{"compound": "I/InP(110) with 2.7 I atoms nm⁻² adsorbed on the originally clean surface", "system": "1.47 nm² surface cell", "method": "r2SCAN+rVV10", "remark": "a rebuilt layer, which a real surface needn't reach; from a provisional projection", "avg. ICOHP(In–P) before modification (intact back bonds, lifted surface In bound to 2 added I) [eV]": -5.07, "⟨ICOHP⟩ of intact In–P back bonds after modification (lifted surface In carrying 2 added I) [eV]": -4.09}
{"compound": "2×1-reconstructed Si(100) slab with both atoms of every dimer singly Cl-terminated", "system": "surface Si atom (bonded to Cl and 2 Si, and to C of the adsorbate; 1.9 Å below the adsorbate-free surface's top heavy atom; one of 2 alike) beside reacted CH2 (inserted into a surface Si-Si bond), adsorption density 0.85 nm⁻²", "method": "HSE06 ΔSCF on r2SCAN+rVV10 geometries", "remark": "other products may be lower", "binding energy Eb of the silicon 2p3/2 level with respect to the vacuum level of the surface without adsorbates (calibrated to one measured line) [eV]": 106.03, "ΔEB(Si 2p3/2) relative to the substrate line [eV]": 0.96}
{"compound": "polar orthorhombic (Pca21) HfO2 with Sc on 12.5% of the cation sites and compensating vacancies on 3.12% of the O sites", "system": "(001)-oriented film at 0% epitaxial strain, biaxial, one Hf28Sc4O62 special quasirandom structure, uniform switching through the t-phase", "method": "DFT-LDA", "remark": "not checked against measurements; the tetragonal structure is distorted", "ferroelectric switching energy barrier [meV per formula unit]": 54.1, "total energy change on polarization reversal with the dopant configuration frozen [meV per formula unit]": 24.7, "ferroelectric polarization Ps along c, half of the total reversal 2P_s [μC/cm²]": 45.2}
{"compound": "HfSiO4", "space_group": "I41/amd", "system": "B on Si's site next to P on Si's site, charge +1, spin 1/2, about Cs symmetry, nucleus: Si with 4 O at 1.62 to 1.63 Å, 3.22 Å from the atom with the most spin", "method": "DD-PBE0 on HSE06 geometries", "site spin magnetisation (Voronoi-cell integration) [electrons]": 0.000}